Simulation summary

compound	symmetry	method	optical dielectric constant (real part, 633 nm)	imaginary dielectric function ε_2(633 nm)
PrOs2B2	Fddd	DFT-r2SCAN	5.7	24
Ir6MoTi	P4/mmm, No. 123	DFT-r2SCAN	6.8	49
Nb2PdSn	P21/m, No. 11	DFT-r2SCAN	-3.3	27
AlInSc2	I4/mmm, No. 139	DFT-r2SCAN	2.0	17
ScNi2Cu4	I4/mmm	DFT-r2SCAN	-5.8	19
As2P3SY6	C2/m, No. 12	DFT-r2SCAN	9.5	7.2
Ge4Pd6Sr	P-6m2, No. 187	DFT-r2SCAN	-0.02	15
Ag4Mg2Sr3	C2/m, No. 12	DFT-r2SCAN	-11	7.6